DFT results

Task: estimate the r2SCAN+D3(BJ)+SOC result for tetragonal Ta3Ti5 (P4/mmm, no. 123).
Answer: volume 17 Å³ per atom

Task: estimate the PET-MAD-S 1.6+D3(BJ) (machine-learned potential) result for ZnCd2Te3 (Cmc21).
Answer: shear modulus (Hill average) 15.17 GPa, Young's modulus (Hill average) 40.71 GPa, highest zone-centre vibration of the computed cell 180.1 cm⁻¹, energy of mixing from ZnTe and CdTe in the P63mc structure 1.570 meV/atom, Poisson's ratio (Hill average) 0.342 and longitudinal speed of sound in a polycrystal 3.302 km/s

Q: What does MACE-MPA-0 (machine-learned potential) give for tetragonal BaPdSnSi2 (I4mm, no. 107) ([001]–[110] shear strain: +4.5%)?
A: The energy relative to the unstrained cell is 5.903 meV/atom and the shear stress is 1.835 GPa.

Q: What does PBEsol give for monoclinic NaLiAu2Pb2Te4 (P2, no. 3) (-3% uniaxial deformation along [100]) (remark: without LO-TO splitting)?
A: The highest zone-center phonon frequency is 266 cm⁻¹.